Simulation summary

Ga5AlP5Sb in Pmm2, no. 25, V(P)× defect (site 4 of 5), 24-atom cell, from the pure elements / PET-OMat-S (machine-learned potential) / formation energy 2.50 eV
TaPt8 in I4/mmm, no. 139, (001) surface plane, 7.8 Å film / HISS / density of states within about 0.2 eV of the Fermi level 0.737 states/eV per atom